Calculations on aqueous [TaO(C3H7NO2)(OH)3(H2O)] (distorted octahedral, singlet, ligand bound by 1 carboxyl O, protonated at amine N; ligand, in any protonation state: L-alaninate) with B3LYP-D4/C-PCM with no outer waters yield a tantalum–carboxyl oxygen bond length of 2.178 angstrom, a bond distance between tantalum and the oxo oxygen of 1.776 angstrom, a smallest Ta–O bond length to a hydroxido ligand of 1.973 angstrom, a largest Ta–O(hydroxido) bond distance of 1.995 angstrom and a d(Ta–OH2) of 2.435 angstrom. Calculations on aqueous [Ta(C2F3O2)(OH)4(H2O)] (distorted octahedral, singlet, ligand bound by 1 carboxyl O; ligand, in any protonation state: trifluoroacetate) with B3LYP-D4/C-PCM with no outer waters yield a tantalum–carboxyl oxygen bond length of 2.198 angstrom, a smallest Ta–O bond length to a hydroxido ligand of 1.918 angstrom, a largest Ta–O(hydroxido) bond distance of 1.925 angstrom and a d(Ta–OH2) of 2.284 angstrom.